First-principles data

Crystal & Case & Theory & D(E) averaged from about 0.2 eV below to about 0.2 eV above EF [states/eV per atom] \\
\hline
rhombohedral LaCuO3 & +1.2% uniaxial strain along [0001] & DFT-HSE06 & 0.200 \\